Computed values

[r²SCAN] Ca8Ir2Zn (space group Cm, #8): energy of formation = -0.23 eV/atom